Sr$_{2}$PdAg (space group P4/mmm) | MACE-MPA-0 (machine-learned potential) | bulk modulus: 30 GPa
AsOF (space group P2$_{1}$/c) | rev-vdW-DF2 | bulk modulus: 16 GPa